Calculated properties

## In-Ga-Zn oxide (amorphous, 2:2:1 metal atomic ratio), 14 Zn atoms, sample 4, generated by quenching, no defect introduced
LAK on r2SCAN geometries results
remark: such values missed their lab check; a learned potential made the glass
mean size of the quadrupole coupling C_Q of ⁶⁷Zn (over all): 18.2 MHz
mean size of the quadrupole coupling C_Q of ⁶⁷Zn (over the 8 bonded to 4 O): 18.5 MHz
mean size of the quadrupole coupling C_Q of ⁶⁷Zn (over the 6 bonded to 5 O): 17.9 MHz

## In-Ga-Zn oxide (amorphous, 5:1:6 metal atomic ratio), 36 Zn atoms, sample 3, generated by quenching, no defect introduced
HSE06 on r2SCAN geometries results
remark: such values missed their lab check; a learned potential made the glass
mean size of the quadrupole coupling C_Q of ⁶⁷Zn (over all): 21.1 MHz
mean size of the quadrupole coupling C_Q of ⁶⁷Zn (over the 29 bonded to 4 O): 20.9 MHz
mean size of the quadrupole coupling C_Q of ⁶⁷Zn (over the 7 bonded to 5 O): 22.2 MHz

## amorphous InGaZnO4 of low density (5.24 g/cm³), 24 Zn atoms, defect-free, quenched sample 5
r²SCAN results
remark: such values missed their lab check; a learned potential made the glass
mean size of the quadrupole coupling C_Q of ⁶⁷Zn (over all): 23.0 MHz
mean size of the quadrupole coupling C_Q of ⁶⁷Zn (over the 18 bonded to 4 O): 20.9 MHz
mean size of the quadrupole coupling C_Q of ⁶⁷Zn (over the 4 bonded to 5 O): 16.9 MHz

## In-Ga-Zn oxide (amorphous, 4:2:3 metal atomic ratio), 24 Zn atoms, sample 6, generated by quenching, no defect introduced
HSE06 on r2SCAN geometries results
remark: such values missed their lab check; a learned potential made the glass
mean size of the quadrupole coupling C_Q of ⁶⁷Zn (over all): 23.4 MHz
mean size of the quadrupole coupling C_Q of ⁶⁷Zn (over the 18 bonded to 4 O): 24.1 MHz
mean size of the quadrupole coupling C_Q of ⁶⁷Zn (over the 6 bonded to 5 O): 21.4 MHz